Computed values

r2SCAN predicts that trigonal BaLaPd₂Sb₂ (space group P3̄m1) (remark: doubtful) has a density of states within about 0.4 eV of the Fermi level of 0.390 states/eV per atom.
r2SCAN predicts that Ca substituting for Y in NaYPO4F (space group C2/m) (1 in 4) has a lattice constant a of 9.010 Å, a lattice constant b of 6.971 Å, a lattice constant c of 6.478 Å, a mean distance from the doped site to its 8 nearest neighbours of 2.397 Å and a change in volume per atom of 1.607 %.